Computed values

Formula	Space group	Theory	D_calc [g/cm3]	Energy relative to the most stable decomposition products [meV atom⁻¹]	Energy of cohesion [eV/atom]
CdAlAsSe	R3m	r2SCAN	4.79	15	3.20
K₄P₂O₆·4H₂O	P2₁/c, no. 14	r2SCAN+rVV10	2.09	57	4.13